DFT results

Lu2SiAt2 (R-3m) | hybrid DFT (HSE06) | computed band gap 0.42 eV
La₃BO₃N₂ (#62) | hybrid DFT (HSE06) | computed band gap 2.15 eV
NaYMgWO₆ (#4) | DFT (r2SCAN) | computed band gap 4.00 eV
Sr₂MnAu₃Sb₄ (#115) | hybrid DFT (HSE06) | computed band gap 0.00 eV
Rb₂Cu₃CoF₁₂ (#12) | hybrid DFT (HSE06) | computed band gap 0.13 eV
MgAl₂Te₂Se₂ (#5) | hybrid DFT (HSE06) | computed band gap 2.79 eV
Li₃Pm₂TbSe₆ (#12) | hybrid DFT (HSE06) (remark: 4f levels left out) | computed band gap 2.20 eV
RhGeS₃ (#12) | hybrid DFT (HSE06) | computed band gap 1.13 eV
Sr₂B₂O₅ (#2) | hybrid DFT (HSE06) | computed band gap 5.77 eV
Sr₂₂Nb₁₀O₄₇ (#1) | hybrid DFT (HSE06) | computed band gap 4.14 eV
C2HO2Br3 (C2/c) | hybrid DFT (HSE06) | computed band gap 4.79 eV
Ac3NpO7 (Cmcm) | hybrid DFT (HSE06) | computed band gap 3.11 eV
KRuH₂Br₈ (#12) | hybrid DFT (HSE06) | computed band gap 0.86 eV
RbGdBeSe₃ (#63) | hybrid DFT (HSE06) | computed band gap 2.92 eV
RbSrTmBr₆ (#163) | r2SCAN+rVV10 (remark: 4f levels left out) | computed band gap 5.28 eV
KNaPaI₆ (#163) | r2SCAN+rVV10 | computed band gap 1.15 eV